Computed values

According to DFT (r2SCAN), Al0.48Hf0.42Si0.05Zr0.05O1.012N0.499 glass (remark: a learned potential made the glass) has a zero-frequency dielectric constant of 15.2.
At the r²SCAN with HSE06's shift level, amorphous Al59Ti29Zr12 oxide (remark: a learned potential made the glass) shows a calculated optical band gap (Tauc) of 4.20 eV and a n(633 nm) of 1.987.